Computed values

Compound & Space group & Method & Result \\
\hline
Tl2AcO & P4/nmm & r2SCAN+rVV10 & resistivity times mean free path along worst axis 726 ×10⁻¹⁶ Ω m² \\
YZr4Rh5 & P4/mmm & r2SCAN meta-GGA & resistivity times mean free path along worst axis 27.3 ×10⁻¹⁶ Ω m² \\
MnV3Hf2 & R-3m & r2SCAN meta-GGA & resistivity times mean free path along worst axis 16.7 ×10⁻¹⁶ Ω m²; spin polarisation of current -3 % \\
Sn5Rh3Ho2 & Cmc2_1 & r2SCAN meta-GGA & resistivity times mean free path along worst axis 99.2 ×10⁻¹⁶ Ω m² \\
GaPdRh & I4mm & r2SCAN meta-GGA & resistivity times mean free path along worst axis 10.2 ×10⁻¹⁶ Ω m² \\
NbTi2Sr3O9 & P-3m1 & r2SCAN+U & resistivity times mean free path along worst axis 24.7 ×10⁻¹⁶ Ω m² \\
GaCo3Ti2 & P-3m1 & r2SCAN meta-GGA & resistivity times mean free path along worst axis 27.9 ×10⁻¹⁶ Ω m²; spin polarisation of current 100 % \\
Ga6PdMg & C2/m & r2SCAN meta-GGA & resistivity times mean free path along worst axis 13.5 ×10⁻¹⁶ Ω m² \\
Ti5Co4Ag & P4/mmm & r2SCAN meta-GGA & resistivity times mean free path along worst axis 23.1 ×10⁻¹⁶ Ω m²; spin polarisation of current 59 % \\
Ag2RhBa2 & C2/m & r2SCAN meta-GGA & resistivity times mean free path along worst axis 39.0 ×10⁻¹⁶ Ω m² \\
CaRh2Sb2 & C2/m & r2SCAN meta-GGA & resistivity times mean free path along worst axis 28.0 ×10⁻¹⁶ Ω m² \\
CuRh2Cr & P4/mmm & r2SCAN meta-GGA & resistivity times mean free path along worst axis 18.9 ×10⁻¹⁶ Ω m² \\